Compound  Case  Method  Remark  max(E_later − E_earlier) over all pairs of states on the reaction pathway, desorption included [eV]
α-cristobalite SiO2(101) with 4.9 single silanols per nm²  etch step (*O)3Si(OCH3) + HF(g) + H2O(g) → (*O)2SiF(OCH3) + *OH + H2O(g) (HF breaking the Si-O back bond, with H2O as the proton's relay), 1.63 nm² cell  HSE06-D3(BJ)//r²SCAN+rVV10 with a CCSD(T) cluster correction  r2SCAN+rVV10 missed its lab check on barriers; a better way to the gas may need less  1.66